Crystal	Symmetry	Case	Theory	Remark	Result
unimolecular decomposition of MoOCl(g) to MoO(g) and Cl(g)	-	-	B2GP-PLYP-D3(BJ)//ωB97X-D3(BJ)	not checked against measurements	bond dissociation energy at 0 K 4.79 eV
hydroxyl-terminated α-Al2O3(0001) (bridging OH, 15.3 nm⁻²)	-	ordered monolayer of the silanetriol C11H26O3Si (O-H* + R-Si(OH)3 → O-Si(OH)2R* + H2O, R = undecyl), 1-molecule cell, 5.11 molecules/nm²	rev-vdW-DF2	not checked against measurements; the silanes aren't cross-linked	reaction energy per molecule relative to the uncoated surface and gas-phase molecules (negative = favorable) -0.80 eV; areal reaction energy ΔE/A (uncoated surface and gas as reference, ΔE < 0 favorable) -4.1 eV/nm²
SiMe2(NMe2)2 adsorbed on TiN(111), with a full layer of O in the places of the next N, and H on one O in three	-	not dissociated, surface concentration 1.08E14 cm-2	rev-vdW-DF2	not checked against measurements; an idealized termination; at best metastable, as a reacted form is lower in r2SCAN+rVV10	binding energy to the surface (negative if bound) -1.09 eV
Ga-doped wurtzite Al0.75Sc0.25N with Ga on 8.33% of cation sites	-	(0001) film, +2% biaxial strain, one Al32Sc12Ga4N48 SQS	DFT (r2SCAN)	not checked against measurements	open-circuit LA velocity along c, vL^D 8.75 km s⁻¹
ionizing collision of an electron with a free HfO2 molecule producing HfO + O⁺ + 2e	-	-	r2SCAN-D4//ωB97X-D3(BJ)	not checked against measurements	0 K thermochemical threshold energy 19.70 eV
aqueous cleavage of the Ge-Ge bond of GeH2(GeH3)-GeH3 (a cluster model of germanium) by water (helped by ethylenediamine)	-	microsolvated by 3 additional H2O, c(etchant) = 1 mol/L, direct path without an adduct	LC-ωPBE-D3(BJ)/SMD//B3LYP-D4	this method missed its lab check	relative Gibbs energy of the pre-reactive complex (25 °C, separated reactants as zero) 19.9 kJ/mol; Gibbs energy with respect to the infinitely separated reactants of the intermediate with the bond cleaved and a new group attached to the centre at 25 °C 112.9 kJ/mol; TS2 free energy referenced to the free reactants (H-transfer step, T = 25 °C) 130.3 kJ/mol; G(product complex) − G(separated reactants) at 25 °C 41.1 kJ/mol
Cl* on hydroxylated m-ZrO2(001) at 7.5 bridging OH per nm²	-	areal density of adsorbates: 0.93 nm⁻²	r2SCAN+rVV10	not checked against measurements	binding energy to the surface (negative if bound) -1.34 eV; E_ads (vs. ½ Cl2) -0.03 eV
amorphous multicomponent oxide with In, Ga and Zn cations in a mole ratio of 1:3:2	-	O atom (bonded to 2 In and 1 Ga; 3.03 Å from the defect) at interstitial H (charge +1; as a hydroxyl; nearest metals Ga at 2.4 Å, Ga at 2.5 Å, Ga at 2.5 Å, Ga at 2.7 Å and In at 3.2 Å)	DFT (r2SCAN)	not checked against measurements; a learned potential made the glass; without the cell's charged background, about 0.2 eV higher per unit of positive charge; with the core hole its sign may differ	O 1s binding energy shift without final-state effects, relative to the O average in the defect-free film 0.17 eV; initial-state O 1s core-level shift (CLS) from the same atom's binding energy in the pristine structure 0.15 eV
ionizing collision of an electron with a free RhI(CO)2 molecule producing Rh(CO)2 + I⁺ + 2e	-	-	r2SCAN-D4//ωB97X-D3(BJ)	not checked against measurements; includes a large, rough spin-orbit shift	0 K thermochemical threshold energy 13.14 eV
amorphous multicomponent oxide with In, Ga and Zn cations in a mole ratio of 1:1:4	-	O atom (bonded to 2 In and 2 Zn; 2.88 Å from the defect) at an O vacancy (charge 0; the missing O was bonded to 1 In, 1 Ga and 1 Zn; nearest metals In at 1.1 Å, Zn at 1.8 Å, Ga at 2.9 Å, Zn at 3.1 Å and Zn at 3.3 Å)	DFT (r2SCAN)	such values missed their lab check; a learned potential made the glass	¹⁷O C_Q 3.57 MHz; asymmetry parameter η of the electric field gradient tensor 0.14
Y-doped wurtzite Al0.75Sc0.25N with Y on 2.08% of cation sites	-	σ = 0, single SQS configuration, Al35Sc12YN48	DFT-PBEsol	-	static dielectric tensor component ε11 = ε22 at constant strain (3 ∥ c) 9.77; static relative permittivity εr along c at constant strain 13.04
amorphous TiO2 surface bearing 4.1 OH groups per nm²	-	tricarbonyl(trimethylenemethane)ruthenium adsorbed on a full inhibitor layer of acetic acid (bound by AcOH + OH* → C2H3O2* + H2O; 4.1 per nm²), less one molecule per cell,, supercell area 1.46 nm², p_gas = 10 Pa	transition-state theory on ωB97M-V//r2SCAN+rVV10	not checked against measurements; one patch of a glass that a learned potential made; with estimated vibrations	log10 θ_mol,eq (fractional, non-reactive) at 250 °C -6.5
the aqueous cleavage of the Si-Cl bond of SiH3-Cl by water (helped by HF)	-	3 further explicit waters, etchant at 1 mol/L, associative path	PBE0-D3(BJ)/SMD//B3LYP-D4	this method missed its lab check; the change with temperature is unreliable	log10 of the Eyring rate constant per bond (s⁻¹) at 80 °C and 1 M etchant 7.4
neutral Sc atom interacting with a neutral Mn atom in vacuum	-	lowest electronic state found, relative to the separated-atom limit	scalar-relativistic PBE0	not checked against measurements	interaction energy ΔE_int at 0.2 Å 9883.4 eV; interaction energy ΔE_int at 0.25 Å 6140.8 eV; interaction energy ΔE_int at 0.3 Å 3954.7 eV; interaction energy ΔE_int at 0.35 Å 2644.1 eV; interaction energy ΔE_int at 0.4 Å 1842.3 eV; interaction energy ΔE_int at 0.45 Å 1335.2 eV
β-Si3N4(0001) slab capped with 6.0 OH/nm² and 6.0 NH/nm²	-	etch step (*N)2(*NH)SiF + H2O(g) → (*N)(*NH)SiF(OH) + *NH (H2O breaking the Si-N back bond (to *N)), 1.50 nm² slab model	HSE06-D3(BJ)//r2SCAN+rVV10 with a ωB97M-V cluster correction	not checked against measurements; the surface is metastable, as it has a lower form	energy of adsorption before reaction (negative = favourable) -0.52 eV; ΔE (separated reactants → product) 0.44 eV
gaseous AlCl2(NSi2H6)	-	name: dichloro(disilylamido)aluminium	ωB97X-D3(BJ)	-	net atomic charge of aluminum in the Hirshfeld scheme 0.59 e; charge on each chlorine atom by Hirshfeld partitioning -0.17 e; Hirshfeld charge on the disilylamido ligand -0.23 e
initially bare Ge(100), with buckled dimers (p(2×2)), after adsorbing 1.6 HF per nm²	-	removal of one surface atom as GeF2(g), 1.28 nm² cell	HSE06//r2SCAN+rVV10	not checked against measurements; an upper bound	ΔE_rem (minimum over sites found, any ligands supplied by the surface) 3.14 eV
crystalline InGaZnO4 (R3m) at a substitutional Hf doping level of 3.1×10²¹/cm³ (Ga-site fraction 25%)	-	non-SOC calculation, crystal with distinct Ga and Zn layers, ordered array of charge-neutral dopants, undoped lattice constants from r2SCAN	LAK on r2SCAN geometries	the same calculation in HSE06 missed its lab check	calculated dopant-induced band-gap change ΔEg between host-derived band edges 0.209 eV
gas-phase electron–ReO3 collision process yielding the ReO2⁺ fragment ion, a neutral O atom and 2 free electrons	-	-	CCSD(T)//ωB97X-D3(BJ)	not checked against measurements; some of this molecule's thresholds have a large triples correction; a ground state's spin is unsure	0 K thermochemical threshold energy 15.70 eV
amorphous In-Ga-Zn oxide (In:Ga:Zn = 4:1:1)	-	In atom (bonded to 6 O; 3.77 Å from the defect) at an O vacancy holding two H (charge +2; as one H on metal and a hydroxyl; the missing O was bonded to 3 In and 1 Zn; nearest metals Zn at 1.9 Å, In at 2.1 Å, In at 2.2 Å, In at 2.4 Å and In at 3.6 Å)	LAK on r2SCAN geometries	such values missed their lab check, which had only other elements; a learned potential made the glass	QCC C_Q for In-115 -331 MHz
one F atom replacing one O atom in amorphous In-Ga-Zn oxide (In:Ga:Zn atomic ratio 10:1:1)	-	q = +1, μ3-fluoride, Ga–F = 1.95 Å, In–F = 2.17 and 2.36 Å	DFT (r2SCAN)	a learned potential made the glass	harmonic frequency of the defect's highest localized mode with the host clamped 452 cm^-1; Bader charge on that F atom -0.81 e
adsorbed HBr + adsorbed O → adsorbed OH + adsorbed Br over Mo(321)	-	-	rev-vdW-DF2	this method missed its lab check	activation energy relative to the separately adsorbed reactants 0.09 eV
gas-phase abstraction Ru(cymene)(tmm) + CH3 → Ru(cyclo[C(C(CH3)2)CHCHC(CH3)CHCH])(tmm) + CH4	-	cymene: p-cymene, tmm: trimethylenemethane	transition-state theory with Eckart tunneling on PW6B95-D3(BJ)//ωB97X-D3(BJ)	not checked against measurements	common logarithm of the high-pressure limiting rate coefficient in cm³ molecule⁻¹ s⁻¹ at 100 °C -16.1; common logarithm of the high-pressure limiting rate coefficient in cm³ molecule⁻¹ s⁻¹ at 200 °C -15.6; common logarithm of the high-pressure limiting rate coefficient in cm³ molecule⁻¹ s⁻¹ at 300 °C -15.2; common logarithm of the high-pressure limiting rate coefficient in cm³ molecule⁻¹ s⁻¹ at 400 °C -14.8
amorphous HfO2	-	reaction Hf-O + HCl → Hf-Cl + H-O of one molecule with one Hf-O bond, at one 1.92 Å bond picked for a low transition state and for a low product, with the attacked Hf bonded to 7 O, and the leaving O to 2 Hf at an angle of 113° to the bond	rev-vdW-DF2 on r2SCAN+rVV10 geometries	the same calculation in r2SCAN+rVV10 missed its lab check on reaction energies; a learned potential made the glass; other bonds change too; the search is unsure in glasses with a metal; the molecule falls apart with no barrier; the attacked bond doesn't fully break	overall reaction energy from the free gas molecule and guest-free glass to the product (negative if downhill) -0.41 eV
bare Ru(0001) surface	-	reaction iPrOH → OiPr* + H* (by O-H scission; iPrOH = isopropanol), supercell area 1.01 nm², p_gas = 10 Pa	transition-state theory on optB88-vdW//r2SCAN+rVV10	r2SCAN+rVV10 missed its lab check on sticking probabilities; with estimated vibrations	Arrhenius activation energy Ea with the adsorbed state as initial state, T = 250 °C 0.53 eV; log10 of the first-order rate constant for reaction of the adsorbed species, in s⁻¹, at 250 °C 7.6; log10 of the rate constant of the reverse reaction in s⁻¹ at 250 °C 0.4; log10 of the reactive uptake coefficient at 250 °C -0.8
Si	Fd-3m	Sn on Si's site at the Lomer edge dislocation, Burgers vector 1/2⟨110⟩, line along ⟨110⟩, glide plane (001), core structure: 5/7 ring, one defect per 15.4 Å of line	HSE06 on r2SCAN geometries	the same calculation in r2SCAN missed its lab check; the crystal between the cell's cores is strongly sheared	defect–dislocation interaction energy, attraction counted as positive, Fermi energy 0.23 eV above the valence band edge 0.99 eV; defect–dislocation interaction energy, attraction counted as positive, Fermi energy 0.93 eV above the valence band edge 0.99 eV
complexation equilibrium [BiCl4(H2O)2]⁻(aq) + Cl⁻(aq) ⇌ [BiCl5(H2O)]²⁻(aq) + H2O	-	-	ωB97M-V/SMD//B3LYP-D4 with 12 explicit outer waters plus a DLPNO-CCSD(T) correction found without them	the same calculation in ωB97M-V/SMD missed its lab check; the method's mean absolute error on like measurements is 2.3 log units; a species may have a lower form	log10 of the stability constant at 25 °C -0.4
bare Pt(111) surface	-	etch step CH3Cl(g) → CH3 (on 1 Pt) + Cl (on 3 Pt) (CH3Cl breaking its C-Cl bond), A = 1.07 nm² per surface cell	transition-state theory on RPBE//r2SCAN+rVV10	not checked against measurements; its electronic state is in doubt	log10 of the rate per empty site in s⁻¹ for gas-phase reactant at 1 Torr crossing the barrier at 25 °C -25.4; log10 of the rate per empty site in s⁻¹ for gas-phase reactant at 1 Torr crossing the barrier at 250 °C -13.5; log10 of the rate per empty site in s⁻¹ for gas-phase reactant at 1 Torr crossing the barrier at 600 °C -6.8
amorphous SiO2 surface bearing 4.1 OH groups per nm²	-	tetrakis(ethylmethylamido)hafnium adsorbed on a full inhibitor layer of bis(dimethylamino)dimethylsilane (bound by SiMe2(NMe2)2 + H* → SiC4H12N* + C2H7N; 2.1 per nm²), less one molecule per cell,, slab cell with a surface area of 1.45 nm²	r2SCAN+rVV10	not checked against measurements; one patch of a glass that a learned potential made; the reference layer relaxed to a lower form; the slab has a lower form	adsorption energy for molecular (undissociated) adsorption, negative if favorable -0.89 eV
indium zinc oxide (amorphous, 1 In per 3 Zn)	-	O atom (bonded to 2 In and 2 Zn; 3.57 Å from the defect) at an O vacancy (charge +2; the missing O was bonded to 1 In and 4 Zn; nearest metals Zn at 2.0 Å, Zn at 2.0 Å, In at 2.3 Å, Zn at 2.8 Å and Zn at 2.9 Å)	HSE06 on r2SCAN geometries	such values missed their lab check; a learned potential made the glass	¹⁷O C_Q -1.63 MHz
gaseous Co(iPrCp)2	-	-	ωB97M-V//PBE0-D3(BJ)	a ground state's spin is unsure	electronic ground-state spin multiplicity 2
an As dangling bond (backed by three Ga) near the interface of HfO2 on GaAs(110)	-	1.2 Å into the GaAs from interface 2, the lower (110) face of GaAs against HfO2, total charge +1, reaction: among the atoms of As-H + H on an anion, a step that breaks As-H and O-H and forms As-H and As-H	HISS + transition-state theory with a kT/h prefactor	one path at one site in one model; a more direct path may be much lower; not checked against measurements	log10 of the zero-point-energy-corrected forward reaction frequency in Hz (s⁻¹) at 125 °C -7.8; log10 of the zero-point-energy-corrected forward reaction frequency in Hz (s⁻¹) at 400 °C 0.9